Calculated properties

ωB97X-D3(BJ) gives MoO2F2 + Si2H6 → MoO2(SiH3)F + SiH3F (silylation, gas phase) (remark: a species has a lower, rearranged form) a Mo-Si distance (new bond in the first product) of 2.55 Å, a Mo-Si Mayer bond order (new bond in the first product) of 0.94 and a Hirshfeld charge on the Mo in the first product of 0.88 e.